Calculated properties

r2SCAN on r2SCAN+rVV10 geometries run on β-Si3N4(0001) surface with 6.0 NH2 and 6.0 NH groups per nm², N atom (in a molecule with no bond to the surface; bonded to N and C) of intact adsorbed benzotriazole, coverage 0.67 per nm² (remark: less sure, as electrons probably drifted into a level that the hole pulls down) finished: Bader charge on N in the core-hole state, including the charge of the hole = -0.72 e, adsorbate Bader electron gain in the core-hole state (overstates charge transfer) = 0.11
r2SCAN run on AlN, vacancy-Ca pair (Va_N–Ca_Al), charge +2, atom: N with 3 Al at 1.83 to 1.84 Å and 1 Ca at 2.21 Å, 2.2 Å from the defect finished: N Bader charge q (ground state) = -2.29 e, shift in the QTAIM atomic charge of N from its value in the defect-free crystal = 0.11 e
r2SCAN on r2SCAN+rVV10 geometries run on bare TiN (100) substrate, N atom (in C9H24N3Zr; bonded to 2 C and Zr, and to Ti of the surface; one of 2 alike) of the adsorbed product of the step Zr(NEtMe)4 → Zr(NEtMe)3* + NEtMe*, coverage 0.86 per nm² (remark: the product may have lower forms) finished: ground-state QTAIM charge of N = -1.28 e, initial-state N 1s CLS range over like atoms (max − min) = 0.06 eV
r2SCAN run on wurtzite GaN (P63mc), Al on Ga's site next to Mg on Ga's site, charge -1 finished: Bader charge of one N atom 1.1 Å from the defect center = -1.93 e, 2-atom average of the N net atomic charge (Bader) at 2.5 Å from the defect center = -1.81 e, 2-atom average of the N net atomic charge (Bader) at 2.6 Å from the defect center = -1.72 e, 2-atom average of the Ga net atomic charge (Bader) at 2.7 Å from the defect center = 1.60 e, Bader charge of one N atom 3.3 Å from the defect center = -1.80 e, Bader charge of one N atom 3.5 Å from the defect center = -1.72 e